DFT results

formation of the Ru(O₂CH)⁺/O₂CH⁻ ion pair in electron collisions with free Ru(O₂CH)₂ molecules / PBE0-D3(BJ)//ωB97X-D3(BJ) (remark: not checked against measurements) / thermochemical threshold energy at 0 K 8.83 eV
Tb-substituted polar orthorhombic ZrO₂ with Tb on 6.25% of cation sites and 1.56% of the O sites vacant to compensate it, stress-free, one quasi-random Zr30Tb2O63 cell / r2SCAN+rVV10 / mean Bader charge of Tb 2.21 e / mean Bader charge of Zr 2.69 e / mean Bader charge of O -1.35 e
the gas-phase ion-pair formation e⁻ + YEtCl2 → YCl2⁻ + C2H5⁺ + e⁻ / CCSD(T)//ωB97X-D3(BJ) (remark: not checked against measurements) / thermochemical threshold energy at 0 K 9.27 eV
isolated Cu adatom at the B-type step (triangular microfacet) on Ru(0001) / transition-state theory on r2SCAN+rVV10 with PBEsol's prefactor (remark: this method missed its lab check on barriers; the slab's magnetism may be an artefact; only a scale, as the barrier is under 3 kT) / rate per path of hopping on the terrace (250 °C) 1.2e+11 s⁻¹ / rate per path of hopping on the terrace (400 °C) 2.2e+11 s⁻¹